First-principles data

glassy InGaZnO₄, O atom (bonded to 2 In and 2 Zn; 3.26 Å from the defect) at an O vacancy holding one H (charge -1; as H on metal; the missing O was bonded to 3 In and 1 Zn; nearest metals Zn at 1.5 Å, Zn at 1.7 Å, Zn at 1.8 Å, Zn at 2.4 Å and Zn at 3.2 Å); HSE06 on r2SCAN geometries (remark: such values missed their lab check; a learned potential made the glass; metals trap two of the electrons, and in HSE06 such forms are almost never as stable as charge +1; includes a lasting rearrangement of the glass); ¹⁷O quadrupole coupling C_Q (eQV_zz/h): -3.37 MHz